Simulation summary

| Compound | Symmetry | Theory | Result |
|---|---|---|---|
| Cl$_4$Cs$_2$F$_2$Mn | I4/mmm | r²SCAN+U+rVV10 shifted to the HSE06 gap | n(0) 1.84; high-frequency dielectric constant 3.37; real part of the complex refractive index at 589 nm 1.98; static electronic birefringence 0.231; optical birefringence at 589 nm 0.401; energy at which direct absorption first reaches 1 per micrometre 2.32 eV |
| Ag$_2$Br$_9$NpRb$_3$ | P$\bar{3}$m1 | r²SCAN+rVV10 shifted to the HSE06 gap | n(0) 2.10; high-frequency dielectric constant 4.40; real part of the complex refractive index at 589 nm 1.79; static electronic birefringence 0.060; optical birefringence at 589 nm 0.053; energy at which direct absorption first reaches 1 per micrometre 1.43 eV |
| BiCa$_2$MgSb | Cmc2$_1$ | r²SCAN+rVV10 shifted to the HSE06 gap | n(0) 3.21; high-frequency dielectric constant 10.3; real part of the complex refractive index at 589 nm 4.10; static electronic birefringence 0.090; optical birefringence at 589 nm 0.327; energy at which direct absorption first reaches 1 per micrometre 1.54 eV |
| BaSnSeS | P63mc | r²SCAN+rVV10 shifted to the HSE06 gap | n(0) 2.95; high-frequency dielectric constant 8.69; real part of the complex refractive index at 589 nm 3.56; static electronic birefringence 0.383; optical birefringence at 589 nm 0.659; energy at which direct absorption first reaches 1 per micrometre 1.45 eV |
| SrCa2PbSe4 | P2/m | r²SCAN+rVV10 shifted to the HSE06 gap | n(0) 2.52; high-frequency dielectric constant 6.36; real part of the complex refractive index at 589 nm 2.72; static electronic birefringence 0.037; optical birefringence at 589 nm 0.052; Abbe number (ν$_d$) 10 |
| Ag$_3$Co(NH$_3$)$_2$(CN)$_6$ | C2/c | r²SCAN+rVV10 shifted to the HSE06 gap | n(0) 1.74; high-frequency dielectric constant 3.04; real part of the complex refractive index at 589 nm 1.78; static electronic birefringence 0.050; optical birefringence at 589 nm 0.054; Abbe number (ν$_d$) 35 |
| O$_6$ScY$_3$ | R$\bar{3}$ | r²SCAN shifted to the HSE06 gap | n(0) 1.91; high-frequency dielectric constant 3.65; real part of the complex refractive index at 589 nm 1.94; static electronic birefringence 0.007; optical birefringence at 589 nm 0.007; Abbe number (ν$_d$) 44 |
| Rb₂KUCl₈ | P2/m | r²SCAN+U shifted to the HSE06 gap | n(0) 1.64; high-frequency dielectric constant 2.68; real part of the complex refractive index at 589 nm 1.81; static electronic birefringence 0.044; optical birefringence at 589 nm 0.179; energy at which direct absorption first reaches 1 per micrometre 2.13 eV |
| O$_9$Se$_3$Y | Cc | r²SCAN shifted to the HSE06 gap | n(0) 1.83; high-frequency dielectric constant 3.34; real part of the complex refractive index at 589 nm 2.27; static electronic birefringence 0.283; optical birefringence at 589 nm 0.937; energy at which direct absorption first reaches 1 per micrometre 2.11 eV |
| As$_2$F$_{12}$Mg | P$\bar{1}$ | r²SCAN+rVV10 shifted to the HSE06 gap | n(0) 1.44; high-frequency dielectric constant 2.07; real part of the complex refractive index at 589 nm 1.45; static electronic birefringence 0.002; optical birefringence at 589 nm 0.001; Abbe number (ν$_d$) 100 |
| AuH$_3$K | I4/mmm | r²SCAN shifted to the HSE06 gap | n(0) 2.41; high-frequency dielectric constant 5.80; real part of the complex refractive index at 589 nm 2.79; static electronic birefringence 0.378; optical birefringence at 589 nm 0.708; energy at which direct absorption first reaches 1 per micrometre 2.50 eV |
| Ag$_2$Bi$_2$NpS$_6$ | C2/m | r²SCAN+rVV10 shifted to the HSE06 gap | n(0) 3.15; high-frequency dielectric constant 9.91; real part of the complex refractive index at 589 nm 3.66; static electronic birefringence 0.440; optical birefringence at 589 nm 0.761; energy at which direct absorption first reaches 1 per micrometre 1.85 eV |